## am-SiO2 with a surface OH concentration of 4.1 per nm², surface O atom (bonded to 2 Si, and to Hf of the adsorbate; 2.3 Å below the adsorbate-free surface's top heavy atom) beside intact adsorbed Hf(OMe)4, at a coverage of 0.69/nm²
r2SCAN ΔSCF on r2SCAN+rVV10 geometries results
remark: its lab check passed, but had no case like this; one small patch, and a learned potential made the glass; the surface is metastable, as it has a lower form
core-level O 1s binding energy (from the vacuum level of the adsorbate-free surface, calibrated to one measured line): 538.30 eV
core-level O 1s binding-energy shift (relative to the substrate's own line): 0.10 eV
initial-state part of the O 1s shift (relative to the substrate's own line): 0.44 eV
final-state (screening) part of the O 1s shift (relative to the substrate's own line): -0.34 eV